Formula & Case & Method & Bader charge of the reacting Ta at the TS [e] & Bader charge of the reacting Cl at the TS [e] \\
\hline
(110) surface of tantalum carrying 4.9 Cl per nm² on the terrace & etch step *TaCl2 + *Cl → TaCl3(g) (the Ta is an adatom, and takes Cl from the terrace), cell area 1.23 nm² & r²SCAN+rVV10 & 0.55 & -0.74 \\